ZrSSe (Pnma) by PBEsol => volume 21 Å³/atom
Cs3SbTe3 (R3m, No. 160) by LDA => hole mass (harmonic mean over directions) 1.093 m_e
ZrAgZn2 (Fm-3m, No. 225) by LDA => density of states within about 0.2 eV of the Fermi level 0.430 states/eV per atom, mean Fermi velocity 5.249 10⁵ m/s, shear modulus (Hill average) 53.34 GPa, Young's modulus (Hill average) 142.1 GPa, elastic constant C11 178.5 GPa, elastic constant C12 122.2 GPa
argyrodite Li6PO5Cl by HSE06 => calculated band gap 7.3 eV
Ag2HgSiTe4 (I-42m) by HSE06 => calculated smallest direct gap 0.677 eV
Sn5PbS2Se2Te2 (Amm2, No. 38) by PBEsol (remark: doubtful: the cell and its end members may not have kept one structure) => energy of mixing from Pb3SSeTe and Sn3SSeTe in the I4mm structure -5.471 meV/atom
ScAgTe2 (P-421m) by vdW-DF-C09 => calculated smallest direct gap 0.390 eV
MgRuAl (Pmmm, No. 47) by r2SCAN => lowest optical phonon at the zone centre (negative if imaginary) 160.2 cm⁻¹
ZrRh2Li (P4/mmm, No. 123), [110]–[001] shear strain: +1.2% by HSE06 => density of states within about 0.2 eV of the Fermi level 0.354 states/eV per atom, mean Fermi velocity 6.471 10⁵ m/s, energy relative to the unstrained cell 0.417 meV/atom, shear stress 0.771 GPa
RuPt (I41/amd, No. 141) by MGGAC => density of states within about 0.2 eV of the Fermi level 0.988 states/eV per atom, mean Fermi velocity 4.868 10⁵ m/s
VRhCo4 (F-43m, No. 216) by r2SCAN+rVV10 (remark: doubtful) => net moment 1.0 μB/atom
wurtzite BP, +1.6% [11-20] uniaxial strain by PBEsol => lowest optical phonon at the zone centre (negative if imaginary) 208.0 cm⁻¹